Computed values

crystal & symmetry & functional & remark & magnetic moment [μ_B/atom] \\
\hline
SrMg2Ag4 & I4/mmm & DFT-PBEsol & - & 0.0 \\
As$_4$CdGa$_2$Sn & I-4 & DFT-r2SCAN & - & 0.0 \\
SrInP & Pnma & DFT-r2SCAN & - & 0.0 \\
Se$_3$Tb$_4$ & R-3m & r²SCAN+rVV10 & 4f moments left out & 0.0 \\
CuHgInTe$_3$ & Cm & DFT-HSE06 & - & 0.0 \\
AlAuHf & P-6m2 & DFT-r2SCAN & - & 0.0 \\
Li$_3$O$_{10}$Ti$_2$V$_3$ & C2/m & r²SCAN+U & - & 0.0 \\
Mo3Zn2AlN & Fd-3m & DFT-r2SCAN & - & 0.0 \\
Li$_2$NaPS$_4$ & I-42m & DFT-r2SCAN & - & 0.0 \\
Au$_3$Sb$_4$Sm$_3$ & I-43d & r²SCANh & 4f moments left out & 0.0 \\
Al$_4$BaO$_{12}$Sb$_2$ & I4/m & DFT-HSE06 & - & 0.0 \\
O$_4$SnTi & Cmmm & r²SCAN+rVV10 & - & 0.0 \\
langasite-type Fe$_3$O$_{14}$SbSi$_2$Sr$_3$ & - & DFT-HSE06 & the magnetic order is undecided & 0.2 \\
Lu$_{15}$O$_{16}$ScSe$_8$ & Cm & r²SCANh & - & 0.0 \\
LiCuIn2Te4 & I-4 & r²SCAN+rVV10 & - & 0.0 \\
O$_{10}$Ra$_4$Ti$_3$ & Fmm2 & DFT-r2SCAN & - & 0.0 \\